Simulation summary

At the rev-vdW-DF2 level, the reaction Pt(CH3)2(cod)(g) + 1/3 Si3H8(g) → PtSi(s) + 5 C2H2(g) + 16/3 H2(g) (cod: 1,5-cyclooctadiene) (remark: this method missed its lab check, putting depositions too far uphill) shows a ZPE-uncorrected reaction energy (electronic energies only) of 11.04 eV, a ΔG at 200 °C with each gas at 1 bar of 3.53 eV, a ΔG at 300 °C with each gas at 1 bar of 2.24 eV and a ΔG at 400 °C with each gas at 1 bar of 0.93 eV.
At the RPBE//rev-vdW-DF2 level, the reaction 7 Al(C2H5)3(g) + TiF4(g) → Al3Ti(s) + 4 Al(C2H5)2F(g) + 13 C2H4(g) + 13/2 H2(g) (remark: this method missed its lab check, putting depositions too far uphill) shows a ZPE-uncorrected reaction energy (electronic energies only) of 8.68 eV, a ΔG at 200 °C with each gas at 1 bar of -2.72 eV, a ΔG at 300 °C with each gas at 1 bar of -4.72 eV and a ΔG at 400 °C with each gas at 1 bar of -6.71 eV.
According to RPBE//rev-vdW-DF2, the reaction Rh(hfac)(CO)2(g) + 5/4 N2H4(g) → Rh(s) + CF3CHO(g) + 2 HCN(g) + 3 CO(g) + 1/4 N2(g) + 3 HF(g) (hfac: hexafluoroacetylacetonate) (remark: this method missed its lab check, putting depositions too far uphill) has a ZPE-uncorrected reaction energy (electronic energies only) of 2.22 eV, a ΔG at 200 °C with each gas at 1 bar of -3.63 eV, a ΔG at 300 °C with each gas at 1 bar of -4.72 eV and a ΔG at 400 °C with each gas at 1 bar of -5.81 eV.
At the r²SCAN+rVV10//rev-vdW-DF2 level, the reaction MoOCl4(g) + 4/3 CH3OH(g) → Mo(s) + 1/3 CO2(g) + CO(g) + 4 HCl(g) + 2/3 H2O(g) (remark: this method missed its lab check, putting depositions too far uphill) shows a ZPE-uncorrected reaction energy (electronic energies only) of 2.83 eV, a ΔG at 200 °C with each gas at 1 bar of 0.04 eV, a ΔG at 300 °C with each gas at 1 bar of -0.44 eV and a ΔG at 400 °C with each gas at 1 bar of -0.93 eV.
According to optB88-vdW//rev-vdW-DF2, the reaction IrCl(CO)3(g) + 1/2 SiH(CH3)3(g) → Ir(s) + 1/2 SiCl(CH3)3(g) + 3 CO(g) + 1/2 HCl(g) (remark: this method missed its lab check, putting depositions too far uphill) has a ZPE-uncorrected reaction energy (electronic energies only) of 1.45 eV, a ΔG at 200 °C with each gas at 1 bar of -0.30 eV, a ΔG at 300 °C with each gas at 1 bar of -0.63 eV and a ΔG at 400 °C with each gas at 1 bar of -0.95 eV.
At the r²SCAN+rVV10//rev-vdW-DF2 level, the reaction 2 Ni(tmeda)Cl2(g) + 7 Al(CH3)3(g) → Ni2Al3(s) + 4 Al(CH3)2Cl(g) + 2 tmeda(g) + 13 CH3(g) (tmeda: tetramethylethylenediamine) (remark: this method missed its lab check, putting depositions too far uphill) shows a ZPE-uncorrected reaction energy (electronic energies only) of 15.81 eV, a ΔG at 200 °C with each gas at 1 bar of 7.75 eV, a ΔG at 300 °C with each gas at 1 bar of 6.34 eV and a ΔG at 400 °C with each gas at 1 bar of 4.94 eV.
At the r²SCAN+rVV10//rev-vdW-DF2 level, the reaction Ru(CH2CHCH2)2(cod)(g) + 39 O3(g) → Ru(s) + 14 CO2(g) + 39 O2(g) + 11 H2O(g) (cod: 1,5-cyclooctadiene) (remark: this method missed its lab check, putting depositions too far uphill) shows a ZPE-uncorrected reaction energy (electronic energies only) of -150.96 eV, a ΔG at 200 °C with each gas at 1 bar of -167.36 eV, a ΔG at 300 °C with each gas at 1 bar of -170.91 eV and a ΔG at 400 °C with each gas at 1 bar of -174.37 eV.
According to r²SCAN+rVV10//rev-vdW-DF2, the reaction 3 MoI4(g) + 7 SiHCl3(g) + H2(g) → Mo3Si(s) + 6 SiCl2I2(g) + 9 HCl(g) (remark: this method missed its lab check, putting depositions too far uphill) has a ZPE-uncorrected reaction energy (electronic energies only) of 2.35 eV, a ΔG at 200 °C with each gas at 1 bar of 0.06 eV, a ΔG at 300 °C with each gas at 1 bar of -0.40 eV and a ΔG at 400 °C with each gas at 1 bar of -0.85 eV.
According to RPBE//rev-vdW-DF2, the reaction 5 TaF5(g) + 7/2 H2(g) + 6 NH3(g) → Ta5N6(s) + 25 HF(g) (remark: this method missed its lab check, putting depositions too far uphill) has a ZPE-uncorrected reaction energy (electronic energies only) of 20.87 eV, a ΔG at 200 °C with each gas at 1 bar of 14.65 eV, a ΔG at 300 °C with each gas at 1 bar of 13.41 eV and a ΔG at 400 °C with each gas at 1 bar of 12.15 eV.
At the RPBE//rev-vdW-DF2 level, the reaction 3 Al(CH3CH(CH2)CH3)3(g) + RhF6(g) → RhAl(s) + 2 AlF3(g) + 9 CH3C(CH2)CH3(g) + 9/2 H2(g) (remark: this method missed its lab check, putting depositions too far uphill) shows a ZPE-uncorrected reaction energy (electronic energies only) of -12.37 eV, a ΔG at 200 °C with each gas at 1 bar of -21.86 eV, a ΔG at 300 °C with each gas at 1 bar of -23.55 eV and a ΔG at 400 °C with each gas at 1 bar of -25.25 eV.
At the rev-vdW-DF2 level, the reaction 3 Ir(acac)3(g) + 5 SiH3N(CH3)2(g) → Ir3Si5(s) + 9 CH3CHCH2(g) + 9 CH2CO(g) + 1/4 C2H4(g) + 9/2 CO2(g) + 5 HCN(g) + 15 H2(g) (acac: acetylacetonate) (remark: this method missed its lab check, putting depositions too far uphill) shows a ZPE-uncorrected reaction energy (electronic energies only) of 20.05 eV, a ΔG at 200 °C with each gas at 1 bar of -8.77 eV, a ΔG at 300 °C with each gas at 1 bar of -13.94 eV and a ΔG at 400 °C with each gas at 1 bar of -19.10 eV.
According to optB88-vdW//rev-vdW-DF2, the reaction CoH(PF3)4(g) + 1/2 Si2H6(g) → CoSi(s) + 4 PF3(g) + 2 H2(g) (remark: this method missed its lab check, putting depositions too far uphill) has a ZPE-uncorrected reaction energy (electronic energies only) of 0.82 eV, a ΔG at 200 °C with each gas at 1 bar of -2.57 eV, a ΔG at 300 °C with each gas at 1 bar of -3.21 eV and a ΔG at 400 °C with each gas at 1 bar of -3.83 eV.
According to r²SCAN+rVV10//rev-vdW-DF2, the reaction 5/2 RuSi(s) + [RuF5]2(g) → 9/2 Ru(s) + 5/2 SiF4(g) (remark: this method missed its lab check, putting depositions too far uphill) has a ZPE-uncorrected reaction energy (electronic energies only) of -16.00 eV, a ΔG at 200 °C with each gas at 1 bar of -16.94 eV, a ΔG at 300 °C with each gas at 1 bar of -17.13 eV and a ΔG at 400 °C with each gas at 1 bar of -17.31 eV.
At the RPBE//rev-vdW-DF2 level, the reaction Ni(acac)2(g) + 5 AlH3(N(CH3)3)(g) → NiAl3(s) + 2 AlH2(acac)(g) + 5 N(CH3)3(g) + 11/2 H2(g) (acac: acetylacetonate) (remark: this method missed its lab check, putting depositions too far uphill) shows a ZPE-uncorrected reaction energy (electronic energies only) of -5.11 eV, a ΔG at 200 °C with each gas at 1 bar of -9.32 eV, a ΔG at 300 °C with each gas at 1 bar of -10.12 eV and a ΔG at 400 °C with each gas at 1 bar of -10.94 eV.
According to optB88-vdW//rev-vdW-DF2, the 1:2:2 reaction of gaseous Ni(PF3)4, SiHCl3 and H2 yielding one formula unit of solid NiSi2 plus 4 PF3(g) and 6 HCl(g) (remark: this method missed its lab check, putting depositions too far uphill) has a ZPE-uncorrected reaction energy (electronic energies only) of 5.77 eV, a ΔG at 200 °C with each gas at 1 bar of 1.93 eV, a ΔG at 300 °C with each gas at 1 bar of 1.19 eV and a ΔG at 400 °C with each gas at 1 bar of 0.46 eV.
At the RPBE//rev-vdW-DF2 level, the reaction Co(acac)2(g) + Al(C2H5)3(g) → CoAl(s) + 6 C2H4(g) + 4 CO(g) + 5/2 H2(g) (acac: acetylacetonate) (remark: this method missed its lab check, putting depositions too far uphill) shows a ZPE-uncorrected reaction energy (electronic energies only) of 6.30 eV, a ΔG at 200 °C with each gas at 1 bar of -2.11 eV, a ΔG at 300 °C with each gas at 1 bar of -3.62 eV and a ΔG at 400 °C with each gas at 1 bar of -5.12 eV.